Simulation summary

## Ti₇SiO₁₆ in Pc
r²SCAN results
magnetic moment: 0.0 μB per atom

## lanthanum niobate in P2₁/c
r²SCAN results
magnetic moment: 0.0 μB per atom